orthorhombic Ba3Zn4Si4 in Immm | DFT (r2SCAN) | average interband ε₂ between 800 and 2500 nm: 15
orthorhombic Ta6Mo5Sb in Immm | DFT (r2SCAN) | average interband ε₂ between 800 and 2500 nm: 46
orthorhombic Pt5Cu2Al in Pbam | DFT (r2SCAN) | average interband ε₂ between 800 and 2500 nm: 66
Mg2ZrRh in I4/mmm | DFT (r2SCAN) | average interband ε₂ between 800 and 2500 nm: 44
Ag5AuZn4 in C2/m | DFT (r2SCAN) | average interband ε₂ between 800 and 2500 nm: 58
orthorhombic TaNb2Ir in Ama2 | DFT (r2SCAN) | average interband ε₂ between 800 and 2500 nm: 58
tetragonal Pd8Te in I4/mmm | DFT (r2SCAN) | average interband ε₂ between 800 and 2500 nm: 65
trigonal Ti8Al4C3O in P-3m1 | DFT (r2SCAN) | average interband ε₂ between 800 and 2500 nm: 30
hexagonal Ta3CrB8 in P6/mmm | DFT (r2SCAN) | average interband ε₂ between 800 and 2500 nm: 63
SrCaZn2In2 in P-3m1 | DFT (r2SCAN) | average interband ε₂ between 800 and 2500 nm: 26
tetragonal YRuIrGe2 in I-4m2 | DFT (r2SCAN) | average interband ε₂ between 800 and 2500 nm: 17
orthorhombic Ba6Ag5Au in Cmmm | DFT (r2SCAN) | average interband ε₂ between 800 and 2500 nm: 3.8
hexagonal Cu2HfAl in P6_3/mmc | DFT (r2SCAN) | average interband ε₂ between 800 and 2500 nm: 19
tetragonal Co2HfIn in P4/mmm | DFT (r2SCAN) | average interband ε₂ between 800 and 2500 nm: 14
tetragonal Sr2MgPt4Zn3 in P-4m2 | DFT (r2SCAN) | average interband ε₂ between 800 and 2500 nm: 38
hexagonal YbZnSn in P6_3mc | DFT (r2SCAN) | average interband ε₂ between 800 and 2500 nm: 21
tetragonal Ba2ScZn3Sn4 in P-4m2 | DFT (r2SCAN) | average interband ε₂ between 800 and 2500 nm: 19
tetragonal HfAg in P4/nmm | DFT (r2SCAN) | average interband ε₂ between 800 and 2500 nm: 12
tetragonal Mg3Pt2Hg in P4/mmm | DFT (r2SCAN) | average interband ε₂ between 800 and 2500 nm: 33
orthorhombic LaYAuSi3 in Fmmm | DFT (r2SCAN) | average interband ε₂ between 800 and 2500 nm: 24
monoclinic IrZnSn4 in C2/m | DFT (r2SCAN) | average interband ε₂ between 800 and 2500 nm: 40
tetragonal HfTi5Ru4 in P4/mmm | DFT (r2SCAN) | average interband ε₂ between 800 and 2500 nm: 34
PrRe4Si2 in Cmmm | DFT (r2SCAN) | average interband ε₂ between 800 and 2500 nm: 21
orthorhombic Ba3AgAl4 in Pmmn | DFT (r2SCAN) | average interband ε₂ between 800 and 2500 nm: 25